Calculated properties

reaction Mo(PhMe)2(g) + 20 CH3CH(CH3)OH(g) → Mo(s) + 20 CH3C(CH3)O(g) + 14 CH4(g) by r²SCAN+rVV10//rev-vdW-DF2 (remark: this method missed its lab check, putting depositions too far uphill) => reaction energy (electronic) 0.05 eV, Gibbs free energy of reaction at 200 °C and 1 bar partial pressure of each gas -12.72 eV, Gibbs free energy of reaction at 300 °C and 1 bar partial pressure of each gas -14.98 eV, Gibbs free energy of reaction at 400 °C and 1 bar partial pressure of each gas -17.23 eV